Simulation summary

Q: What does transition-state theory on PBE0-D3(BJ) give for the gas-phase reaction Al(dmap)3 + H2O → Al(OH)(dmap)2 + Hdmap (dmap: 1-dimethylamino-2-propoxo) (remark: not checked against measurements; the barrier from the reactants' complex may be much higher)?
A: The base-10 logarithm of the per-molecule reaction rate in s⁻¹ at 200 °C and p(co-reactant) = 100 Pa is -1.3, the base-10 logarithm of the per-molecule reaction rate in s⁻¹ at 300 °C and p(co-reactant) = 100 Pa is -0.8 and the base-10 logarithm of the per-molecule reaction rate in s⁻¹ at 400 °C and p(co-reactant) = 100 Pa is -0.5.

Task: estimate the transition-state theory on PBE0-D3(BJ) result for the gas-phase reaction GaMe2(OiPr) + HF → GaMeF(OiPr) + CH4 (remark: not checked against measurements; the barrier from the reactants' complex may be much higher).
Answer: base-10 logarithm of the per-molecule reaction rate in s⁻¹ at 200 °C and p(co-reactant) = 100 Pa -0.6, base-10 logarithm of the per-molecule reaction rate in s⁻¹ at 300 °C and p(co-reactant) = 100 Pa -0.1 and base-10 logarithm of the per-molecule reaction rate in s⁻¹ at 400 °C and p(co-reactant) = 100 Pa 0.3

Q: What does transition-state theory on PBE0-D3(BJ) give for the gas-phase reaction V(NEt2)4 + NH3 → V(NH2)(NEt2)3 + HNEt2 (remark: not checked against measurements; the barrier from the reactants' complex may be much higher)?
A: The base-10 logarithm of the per-molecule reaction rate in s⁻¹ at 200 °C and p(co-reactant) = 100 Pa is -7.4, the base-10 logarithm of the per-molecule reaction rate in s⁻¹ at 300 °C and p(co-reactant) = 100 Pa is -5.8 and the base-10 logarithm of the per-molecule reaction rate in s⁻¹ at 400 °C and p(co-reactant) = 100 Pa is -4.7.

Task: estimate the transition-state theory on ωB97M-V//PBE0-D3(BJ) result for the gas-phase reaction Te(iPr)2 + HF → Te(iPr)F + C3H8 (remark: not checked against measurements; the barrier from the reactants' complex may be much higher).
Answer: base-10 logarithm of the per-molecule reaction rate in s⁻¹ at 200 °C and p(co-reactant) = 100 Pa -19.8, base-10 logarithm of the per-molecule reaction rate in s⁻¹ at 300 °C and p(co-reactant) = 100 Pa -15.8 and base-10 logarithm of the per-molecule reaction rate in s⁻¹ at 400 °C and p(co-reactant) = 100 Pa -12.9

Task: estimate the transition-state theory on ωB97M-V//PBE0-D3(BJ) result for the gas-phase reaction WF6 + NH3 → WF5(NH2) + HF (remark: not checked against measurements; the barrier from the reactants' complex may be much higher).
Answer: base-10 logarithm of the per-molecule reaction rate in s⁻¹ at 200 °C and p(co-reactant) = 100 Pa -7.2, base-10 logarithm of the per-molecule reaction rate in s⁻¹ at 300 °C and p(co-reactant) = 100 Pa -5.4 and base-10 logarithm of the per-molecule reaction rate in s⁻¹ at 400 °C and p(co-reactant) = 100 Pa -4.1

Q: What does transition-state theory on PBE0-D3(BJ) give for the gas-phase reaction Rh(Me-amd)(CO)2 + H2 → RhH(CO)2 + HMe-amd (Me-amd: N,N'-dimethylacetamidinato) (remark: not checked against measurements; the saddle lies below the separated products; a lower saddle may have been missed; oxidative addition wasn't searched)?
A: The base-10 logarithm of the per-molecule reaction rate in s⁻¹ at 200 °C and p(co-reactant) = 100 Pa is -4.1, the base-10 logarithm of the per-molecule reaction rate in s⁻¹ at 300 °C and p(co-reactant) = 100 Pa is -2.8 and the base-10 logarithm of the per-molecule reaction rate in s⁻¹ at 400 °C and p(co-reactant) = 100 Pa is -1.8.

Q: What does transition-state theory on ωB97M(2)//PBE0-D3(BJ) give for the gas-phase reaction Mg(NEt2)2 + NH3 → Mg(NH2)(NEt2) + HNEt2 (remark: not checked against measurements; the saddle lies below the separated products; the reactants first form a complex; the barrier from the reactants' complex may be much higher)?
A: The base-10 logarithm of the per-molecule reaction rate in s⁻¹ at 200 °C and p(co-reactant) = 100 Pa is 6.4, the base-10 logarithm of the per-molecule reaction rate in s⁻¹ at 300 °C and p(co-reactant) = 100 Pa is 5.7 and the base-10 logarithm of the per-molecule reaction rate in s⁻¹ at 400 °C and p(co-reactant) = 100 Pa is 5.2.

Task: estimate the transition-state theory on PBE0-D3(BJ) result for the gas-phase reaction Al(OMe)3 + H2S → Al(OMe)2(SH) + MeOH (remark: not checked against measurements; the saddle lies below the separated products; the reactants first form a complex; the barrier from the reactants' complex may be much higher).
Answer: base-10 logarithm of the per-molecule reaction rate in s⁻¹ at 200 °C and p(co-reactant) = 100 Pa 6.1, base-10 logarithm of the per-molecule reaction rate in s⁻¹ at 300 °C and p(co-reactant) = 100 Pa 5.5 and base-10 logarithm of the per-molecule reaction rate in s⁻¹ at 400 °C and p(co-reactant) = 100 Pa 5.1

Q: What does transition-state theory on ωB97M(2)//PBE0-D3(BJ) give for the gas-phase reaction Mn(MeCp)(CO)3 + HF → MnF(CO)3 + MeCpH (remark: not checked against measurements; the saddle lies below the separated products; far from the other functionals; the barrier from the reactants' complex may be much higher)?
A: The base-10 logarithm of the per-molecule reaction rate in s⁻¹ at 200 °C and p(co-reactant) = 100 Pa is -20.7, the base-10 logarithm of the per-molecule reaction rate in s⁻¹ at 300 °C and p(co-reactant) = 100 Pa is -16.5 and the base-10 logarithm of the per-molecule reaction rate in s⁻¹ at 400 °C and p(co-reactant) = 100 Pa is -13.6.

Q: What does transition-state theory on r²SCAN-D4//PBE0-D3(BJ) give for the gas-phase reaction MoOF4 + SiH4 → Mo(O)HF3 + SiH3F (remark: not checked against measurements)?
A: The base-10 logarithm of the per-molecule reaction rate in s⁻¹ at 200 °C and p(co-reactant) = 100 Pa is -6.7, the base-10 logarithm of the per-molecule reaction rate in s⁻¹ at 300 °C and p(co-reactant) = 100 Pa is -5.0 and the base-10 logarithm of the per-molecule reaction rate in s⁻¹ at 400 °C and p(co-reactant) = 100 Pa is -3.8.

Q: What does transition-state theory on ωB97M-V//PBE0-D3(BJ) give for the gas-phase reaction Y(OiPr)3 + NH3 → Y(NH2)(OiPr)2 + iPrOH (remark: not checked against measurements; the saddle lies below the separated products; the reactants first form a complex; the barrier from the reactants' complex may be much higher)?
A: The base-10 logarithm of the per-molecule reaction rate in s⁻¹ at 200 °C and p(co-reactant) = 100 Pa is -0.8, the base-10 logarithm of the per-molecule reaction rate in s⁻¹ at 300 °C and p(co-reactant) = 100 Pa is 0.8 and the base-10 logarithm of the per-molecule reaction rate in s⁻¹ at 400 °C and p(co-reactant) = 100 Pa is 1.9.

Task: estimate the transition-state theory on r²SCAN-D4//PBE0-D3(BJ) result for the gas-phase reaction IrF5 + H2 → IrHF4 + HF (remark: not checked against measurements; oxidative addition wasn't searched).
Answer: base-10 logarithm of the per-molecule reaction rate in s⁻¹ at 200 °C and p(co-reactant) = 100 Pa 4.4, base-10 logarithm of the per-molecule reaction rate in s⁻¹ at 300 °C and p(co-reactant) = 100 Pa 4.2 and base-10 logarithm of the per-molecule reaction rate in s⁻¹ at 400 °C and p(co-reactant) = 100 Pa 4.1

Q: What does transition-state theory on ωB97M(2)//PBE0-D3(BJ) give for the gas-phase reaction SbH3 + NH3 → SbH2(NH2) + H2 (remark: not checked against measurements; the barrier from the reactants' complex may be much higher)?
A: The base-10 logarithm of the per-molecule reaction rate in s⁻¹ at 200 °C and p(co-reactant) = 100 Pa is -17.9, the base-10 logarithm of the per-molecule reaction rate in s⁻¹ at 300 °C and p(co-reactant) = 100 Pa is -14.1 and the base-10 logarithm of the per-molecule reaction rate in s⁻¹ at 400 °C and p(co-reactant) = 100 Pa is -11.5.

Task: estimate the transition-state theory on CCSD(T)//PBE0-D3(BJ) result for the gas-phase reaction SiH2Me2 + HF → SiHMe2F + H2 (remark: not checked against measurements; the barrier from the reactants' complex may be much higher).
Answer: base-10 logarithm of the per-molecule reaction rate in s⁻¹ at 200 °C and p(co-reactant) = 100 Pa -10.9, base-10 logarithm of the per-molecule reaction rate in s⁻¹ at 300 °C and p(co-reactant) = 100 Pa -8.5 and base-10 logarithm of the per-molecule reaction rate in s⁻¹ at 400 °C and p(co-reactant) = 100 Pa -6.7

Q: What does transition-state theory on PBE0-D3(BJ)//ωB97M-V give for the gas-phase reaction TaH5 + NH3 → TaH4(NH2) + H2 (remark: not checked against measurements; the reactants first form a complex; the barrier from the reactants' complex may be much higher)?
A: The base-10 logarithm of the per-molecule reaction rate in s⁻¹ at 400 °C and p(co-reactant) = 100 Pa is 6.5.

Task: estimate the transition-state theory on CCSD(T)//PBE0-D3(BJ) result for the gas-phase reaction InMe2(OiPr) + NH3 → InMe2(NH2) + iPrOH (remark: not checked against measurements; the saddle lies below the separated products; the reactants first form a complex; the barrier from the reactants' complex may be much higher).
Answer: base-10 logarithm of the per-molecule reaction rate in s⁻¹ at 200 °C and p(co-reactant) = 100 Pa 4.9, base-10 logarithm of the per-molecule reaction rate in s⁻¹ at 300 °C and p(co-reactant) = 100 Pa 4.4 and base-10 logarithm of the per-molecule reaction rate in s⁻¹ at 400 °C and p(co-reactant) = 100 Pa 4.0

Q: What does transition-state theory on PBE0-D3(BJ) give for the gas-phase reaction Rh(dmap)3 + NH3 → Rh(NH2)(dmap)2 + Hdmap (dmap: 1-dimethylamino-2-propoxo) (remark: not checked against measurements; the saddle lies below the separated products; the reactants first form a complex; the barrier from the reactants' complex may be much higher)?
A: The base-10 logarithm of the per-molecule reaction rate in s⁻¹ at 200 °C and p(co-reactant) = 100 Pa is 4.2, the base-10 logarithm of the per-molecule reaction rate in s⁻¹ at 300 °C and p(co-reactant) = 100 Pa is 3.9 and the base-10 logarithm of the per-molecule reaction rate in s⁻¹ at 400 °C and p(co-reactant) = 100 Pa is 3.7.

Task: estimate the transition-state theory on r²SCAN-D4//PBE0-D3(BJ) result for the gas-phase reaction TiCp(OMe)3 + H2O → TiCp(OH)(OMe)2 + MeOH (remark: not checked against measurements; the barrier from the reactants' complex may be much higher).
Answer: base-10 logarithm of the per-molecule reaction rate in s⁻¹ at 200 °C and p(co-reactant) = 100 Pa -0.9, base-10 logarithm of the per-molecule reaction rate in s⁻¹ at 300 °C and p(co-reactant) = 100 Pa -0.5 and base-10 logarithm of the per-molecule reaction rate in s⁻¹ at 400 °C and p(co-reactant) = 100 Pa -0.1

Task: estimate the transition-state theory on PBE0-D3(BJ) result for the gas-phase reaction MgCp2 + H2O → MgCp(OH) + CpH (remark: not checked against measurements; the saddle lies below the separated products; the barrier from the reactants' complex may be much higher).
Answer: base-10 logarithm of the per-molecule reaction rate in s⁻¹ at 200 °C and p(co-reactant) = 100 Pa 1.1, base-10 logarithm of the per-molecule reaction rate in s⁻¹ at 300 °C and p(co-reactant) = 100 Pa 1.5 and base-10 logarithm of the per-molecule reaction rate in s⁻¹ at 400 °C and p(co-reactant) = 100 Pa 1.8

Q: What does transition-state theory on CCSD(T)//PBE0-D3(BJ) give for the gas-phase reaction GaCp + H2O → Ga(OH) + CpH (remark: not checked against measurements; the barrier from the reactants' complex may be much higher)?
A: The base-10 logarithm of the per-molecule reaction rate in s⁻¹ at 200 °C and p(co-reactant) = 100 Pa is -5.7, the base-10 logarithm of the per-molecule reaction rate in s⁻¹ at 300 °C and p(co-reactant) = 100 Pa is -4.1 and the base-10 logarithm of the per-molecule reaction rate in s⁻¹ at 400 °C and p(co-reactant) = 100 Pa is -3.0.

Task: estimate the transition-state theory on PBE0-D3(BJ) result for the gas-phase reaction Ru(dmap)3 + H2O → Ru(OH)(dmap)2 + Hdmap (dmap: 1-dimethylamino-2-propoxo) (remark: not checked against measurements; the saddle lies below the separated products; the reactants first form a complex; the barrier from the reactants' complex may be much higher).
Answer: base-10 logarithm of the per-molecule reaction rate in s⁻¹ at 200 °C and p(co-reactant) = 100 Pa 4.7, base-10 logarithm of the per-molecule reaction rate in s⁻¹ at 300 °C and p(co-reactant) = 100 Pa 4.2 and base-10 logarithm of the per-molecule reaction rate in s⁻¹ at 400 °C and p(co-reactant) = 100 Pa 3.9

Q: What does transition-state theory on CCSD(T)//ωB97M-V give for the gas-phase reaction WBr4 + H2 → WHBr3 + HBr (remark: not checked against measurements; oxidative addition wasn't searched)?
A: The base-10 logarithm of the per-molecule reaction rate in s⁻¹ at 200 °C and p(co-reactant) = 100 Pa is -8.2, the base-10 logarithm of the per-molecule reaction rate in s⁻¹ at 300 °C and p(co-reactant) = 100 Pa is -5.9 and the base-10 logarithm of the per-molecule reaction rate in s⁻¹ at 400 °C and p(co-reactant) = 100 Pa is -4.2.

Task: estimate the transition-state theory on ωB97M(2)//PBE0-D3(BJ) result for the gas-phase reaction Nb(NMe2)5 + NH3 → Nb(NH2)(NMe2)4 + HNMe2 (remark: not checked against measurements; the barrier from the reactants' complex may be much higher).
Answer: base-10 logarithm of the per-molecule reaction rate in s⁻¹ at 200 °C and p(co-reactant) = 100 Pa -1.2, base-10 logarithm of the per-molecule reaction rate in s⁻¹ at 300 °C and p(co-reactant) = 100 Pa -0.7 and base-10 logarithm of the per-molecule reaction rate in s⁻¹ at 400 °C and p(co-reactant) = 100 Pa -0.3

Task: estimate the transition-state theory on r²SCAN-D4//PBE0-D3(BJ) result for the gas-phase reaction TaBr5 + HF → TaFBr4 + HBr (remark: not checked against measurements; the reactants first form a complex; the barrier from the reactants' complex may be much higher).
Answer: base-10 logarithm of the per-molecule reaction rate in s⁻¹ at 200 °C and p(co-reactant) = 100 Pa 4.2, base-10 logarithm of the per-molecule reaction rate in s⁻¹ at 300 °C and p(co-reactant) = 100 Pa 4.0 and base-10 logarithm of the per-molecule reaction rate in s⁻¹ at 400 °C and p(co-reactant) = 100 Pa 3.9

Task: estimate the transition-state theory on PBE0-D3(BJ)//ωB97M-V result for the gas-phase reaction Se(NMe2)2 + NH3 → Se(NH2)(NMe2) + HNMe2 (remark: not checked against measurements; the barrier from the reactants' complex may be much higher).
Answer: base-10 logarithm of the per-molecule reaction rate in s⁻¹ at 200 °C and p(co-reactant) = 100 Pa -12.3, base-10 logarithm of the per-molecule reaction rate in s⁻¹ at 300 °C and p(co-reactant) = 100 Pa -9.7 and base-10 logarithm of the per-molecule reaction rate in s⁻¹ at 400 °C and p(co-reactant) = 100 Pa -8.0

Task: estimate the transition-state theory on r²SCAN-D4//PBE0-D3(BJ) result for the gas-phase reaction Te(SiMe3)2 + NH3 → Te(SiMe3)(NH2) + SiHMe3 (remark: not checked against measurements; the barrier from the reactants' complex may be much higher).
Answer: base-10 logarithm of the per-molecule reaction rate in s⁻¹ at 200 °C and p(co-reactant) = 100 Pa -28.7, base-10 logarithm of the per-molecule reaction rate in s⁻¹ at 300 °C and p(co-reactant) = 100 Pa -23.1 and base-10 logarithm of the per-molecule reaction rate in s⁻¹ at 400 °C and p(co-reactant) = 100 Pa -19.2

Q: What does transition-state theory on ωB97M(2)//ωB97M-V give for the gas-phase reaction Mo(NtBu)2(Me-amd)2 + NH3 → Mo(NtBu)2(NH2)(Me-amd) + HMe-amd (Me-amd: N,N'-dimethylacetamidinato) (remark: not checked against measurements; the saddle lies below the separated products; the barrier from the reactants' complex may be much higher)?
A: The base-10 logarithm of the per-molecule reaction rate in s⁻¹ at 200 °C and p(co-reactant) = 100 Pa is -2.0, the base-10 logarithm of the per-molecule reaction rate in s⁻¹ at 300 °C and p(co-reactant) = 100 Pa is -1.5 and the base-10 logarithm of the per-molecule reaction rate in s⁻¹ at 400 °C and p(co-reactant) = 100 Pa is -1.0.

Task: estimate the transition-state theory on ωB97M(2)//PBE0-D3(BJ) result for the gas-phase reaction Sc(NEtMe)3 + NH3 → Sc(NH2)(NEtMe)2 + HNEtMe (remark: not checked against measurements; the saddle lies below the separated products; the reactants first form a complex; the barrier from the reactants' complex may be much higher).
Answer: base-10 logarithm of the per-molecule reaction rate in s⁻¹ at 400 °C and p(co-reactant) = 100 Pa 6.5

Task: estimate the transition-state theory on r²SCAN-D4//PBE0-D3(BJ) result for the gas-phase reaction ZrI4 + H2S → ZrI3(SH) + HI (remark: not checked against measurements; the barrier from the reactants' complex may be much higher).
Answer: base-10 logarithm of the per-molecule reaction rate in s⁻¹ at 200 °C and p(co-reactant) = 100 Pa -2.7, base-10 logarithm of the per-molecule reaction rate in s⁻¹ at 300 °C and p(co-reactant) = 100 Pa -1.6 and base-10 logarithm of the per-molecule reaction rate in s⁻¹ at 400 °C and p(co-reactant) = 100 Pa -0.8

Q: What does transition-state theory on ωB97M(2)//PBE0-D3(BJ) give for the gas-phase reaction HfMe4 + H2S → HfMe3(SH) + CH4 (remark: not checked against measurements; the barrier from the reactants' complex may be much higher)?
A: The base-10 logarithm of the per-molecule reaction rate in s⁻¹ at 200 °C and p(co-reactant) = 100 Pa is -0.1, the base-10 logarithm of the per-molecule reaction rate in s⁻¹ at 300 °C and p(co-reactant) = 100 Pa is 0.5 and the base-10 logarithm of the per-molecule reaction rate in s⁻¹ at 400 °C and p(co-reactant) = 100 Pa is 0.9.

Task: estimate the transition-state theory on ωB97M-V//PBE0-D3(BJ) result for the gas-phase reaction La(OiPr)3 + NH3 → La(NH2)(OiPr)2 + iPrOH (remark: not checked against measurements; the saddle lies below the separated products; the reactants first form a complex; the barrier from the reactants' complex may be much higher).
Answer: base-10 logarithm of the per-molecule reaction rate in s⁻¹ at 200 °C and p(co-reactant) = 100 Pa -0.7, base-10 logarithm of the per-molecule reaction rate in s⁻¹ at 300 °C and p(co-reactant) = 100 Pa 1.1 and base-10 logarithm of the per-molecule reaction rate in s⁻¹ at 400 °C and p(co-reactant) = 100 Pa 2.3

Q: What does transition-state theory on CCSD(T)//PBE0-D3(BJ) give for the gas-phase reaction ZrMe4 + NH3 → ZrMe3(NH2) + CH4 (remark: not checked against measurements; the barrier from the reactants' complex may be much higher)?
A: The base-10 logarithm of the per-molecule reaction rate in s⁻¹ at 200 °C and p(co-reactant) = 100 Pa is -0.5, the base-10 logarithm of the per-molecule reaction rate in s⁻¹ at 300 °C and p(co-reactant) = 100 Pa is 0.2 and the base-10 logarithm of the per-molecule reaction rate in s⁻¹ at 400 °C and p(co-reactant) = 100 Pa is 0.7.